Calculated properties

According to r²SCAN, Au₂Pd₂₅Nb₉ (Immm, No. 71) (middle pair) has a shortest distance between the two Au atoms of 3.901 Å. At the r²SCAN level, MnAl10Au2 (P1) (close pair) shows a shortest distance between the two Au atoms of 2.997 Å. At the r²SCAN level, Ag₉Au₂Pt₁₆ (C2/m, No. 12) (large pair separation) shows a shortest distance between the two Au atoms of 4.890 Å.